DFT results

Within hybrid DFT (HSE06), a defect pair of a N-on-B antisite defect and a B-site vacancy (N<sub>B</sub>–V<sub>B</sub>) in hexagonal BN (at the measured lattice, charge 0, spin 1/2, about Cs symmetry, nucleus: B with 3 N at 1.40 to 1.46 Å, 2.84 Å from the atom with the most spin) is found to have an e²qQ/h for ¹¹B of 3.71 MHz, a η of 0.29, a spin density integrated over the atom's Voronoi cell of -0.004 electrons, a s-projected spin magnetization within the atom's PAW sphere of -0.002 electrons and a p contribution to the site's PAW-sphere spin magnetisation of -0.007 electrons.